Computed values

Compound & Space group & Case & Method & Remark & Result \\
\hline
diamond cubic Si & Fd-3m & Al on Si's site next to interstitial H, charge 0, atom: Si with 3 Si at 2.34 to 2.35 Å and 1 Al at 2.38 Å, 2.4 Å from the defect & HSE06 ΔSCF on r²SCAN geometries & such values missed their lab check; one k-point can split like atoms by about 0.3 eV; the frozen core may make Si's shifts 10 to 20% too large & core-level Si 2p binding-energy shift (relative to the perfect crystal) -0.46 eV \\
SiO₂/Si(111) & - & Si atom (bonded to 4 Si at 2.34 to 2.35 Å; 2.6 Å from the defect's centre; 1.3 Å into the Si from the interface) at interstitial H (charge -1; 3.0 Å into the Si from the interface) in a stack & HSE06 ΔSCF & atoms' shifts narrowly missed their lab check; one small model of the interface; the frozen core made Si's shifts 12% too large in test molecules & core-level Si 2p binding-energy shift (relative to the mean line inside the Si without the defect) -0.72 eV \\
SiO2 on Si0.75Ge0.25(001) strained to Si & - & Si atom (bonded to 3 O at 1.58 to 1.59 Å and 1 F at 1.67 Å; bonded to the added F; 3.5 Å into the amorphous SiO2 from the interface) at an O vacancy with added F (charge +1; 1.8 Å into the amorphous SiO2 from the interface) in a stack & r²SCAN ΔSCF on HSE06 geometries & atoms' shifts narrowly missed their lab check; one small model of the interface; the alloy is an ordered stand-in; the frozen core made Si's shifts 12% too large in test molecules & core-level Si 2p binding-energy shift (relative to the same atom without the defect) 1.59 eV \\
SiO₂ on the {0001} faces of 4H-SiC (structural model 3) & - & Si atom (bonded to 1 F at 1.60 Å and 3 C at 1.87 to 1.89 Å; bonded to the added F; 0.7 Å into the 4H-SiC from the interface at the Si face (0001) of 4H-SiC) at a Si dangling bond (backed by three C) with added F (charge 0; 0.1 Å into the amorphous SiO2 from the interface at the Si face (0001) of 4H-SiC) in a stack & r²SCAN ΔSCF on HSE06 geometries & atoms' shifts narrowly missed their lab check; one small model of the interface; the frozen core made Si's shifts 12% too large in test molecules & core-level Si 2p binding-energy shift (relative to the same atom without the defect) 0.87 eV \\